Calculated properties

- zinc-blende Ge0.5Si0.5, Cr_i defect, ordered model, charge +1, 5 unpaired electrons: HSE06 on-site force constant of Cr (in any direction) 5.3 eV/Å²